Task: estimate the transition-state theory on ωB97M-V//r2SCAN+rVV10 result for the reaction Ru(tmm)(CO)3 → Ru(tmm)(CO)2* + CO (Ru(tmm)(CO)3 = tricarbonyl(trimethylenemethane)ruthenium) at a full inhibitor layer of benzoic acid (bound by PhCOOH + NH2* → C7H5O2* + NH3; 4.3 per nm²) on amorphous Si3N4 with 4.3 NH2 and 4.3 NH per nm² (1.16 nm² cell, gas at 10 Pa) (remark: not checked against measurements; from a constrained structure, not a true saddle; its edge-sharing tetrahedra may be unusually reactive; one patch of a glass that a learned potential made; the final products' energy is unknown; the slab has a lower form; with estimated vibrations).
Answer: log10 of the net rate per site in s⁻¹ at 150 °C, ignoring competing reactions -55.2, log10 of the net rate per site in s⁻¹ at 250 °C, ignoring competing reactions -44.7 and log10 of the net rate per site in s⁻¹ at 350 °C, ignoring competing reactions -37.5

Task: estimate the transition-state theory on r2SCAN+rVV10 result for the reaction AlMe3 → C3H8Al* + H* (by C-H scission; AlMe3 = trimethylaluminium) on bare W(110) (1.13 nm² cell, gas at 10 Pa) (remark: this method missed its lab check on sticking probabilities; a lower path may exist; with estimated vibrations).
Answer: log10 of the net rate per site in s⁻¹ at 150 °C, ignoring competing reactions 4.5, log10 of the net rate per site in s⁻¹ at 250 °C, ignoring competing reactions 4.4, log10 of the net rate per site in s⁻¹ at 350 °C, ignoring competing reactions 4.4 and log10 of the net rate per site in s⁻¹ at 450 °C, ignoring competing reactions 4.4

Q: What does transition-state theory on rev-vdW-DF2//r2SCAN+rVV10 give for the reaction C4H12NOSi* + H2 → C4H13NOSi + H* at a full inhibitor layer of bis(dimethylamino)dimethylsilane (bound by SiMe2(NMe2)2 + H* → SiC4H12N* + C2H7N; 2.0 per nm²) on amorphous TiO2 with 4.1 OH per nm² (1.46 nm² cell, gas at 10 Pa) (remark: r2SCAN+rVV10 missed its lab check on layers' densities and losses; one patch of a glass that a learned potential made; the loss may only thin the layer)?
A: The log10 of the net rate per site in s⁻¹ at 150 °C, ignoring competing reactions is -19.5, the log10 of the net rate per site in s⁻¹ at 250 °C, ignoring competing reactions is -14.2, the log10 of the net rate per site in s⁻¹ at 350 °C, ignoring competing reactions is -11.2 and the log10 of the net rate per site in s⁻¹ at 450 °C, ignoring competing reactions is -9.2.

Task: estimate the transition-state theory on rev-vdW-DF2//r2SCAN+rVV10 result for the reaction Hf(NO3)4 → HfN4O12* (with its ring open) at a full inhibitor layer of butanethiol (bound by BuSH → C4H9S* + ½ H2; 6.1 per nm²), less one molecule per cell, on clean (111) surface of copper (1.48 nm² cell, gas at 10 Pa) (remark: not checked against measurements; from a constrained structure, not a true saddle; the adsorbed precursor is ionized, so this holds only at about one per cell; the inhibitors move aside, over an unknown barrier; the top may be a constrained point on the way into the layer; with estimated vibrations).
Answer: log10 of the net rate per site in s⁻¹ at 150 °C, ignoring competing reactions -19.9, log10 of the net rate per site in s⁻¹ at 250 °C, ignoring competing reactions -16.2 and log10 of the net rate per site in s⁻¹ at 350 °C, ignoring competing reactions -13.7